Calculated properties

Formula, Symmetry, Case, Theory, Remark, Result
Mn₃Al₉Si, P6₃/mmc, "Mo substituting for Mn, on 1 of 6 sublattice sites", DFT (LDA), "doubtful: the moment doesn't fit the electron count, so bands are partly filled on this k-mesh", net spin magnetisation per cell 3.567 μB; largest single-site spin moment (m_max) 1.074 μB
YTaN₂, R3̄m, "Lu substituting for Y, on 1 of 7 sublattice sites", rev-vdW-DF2, doubtful: it includes the strain energy of another functional's geometry, substitution energy E_sub -0.09 eV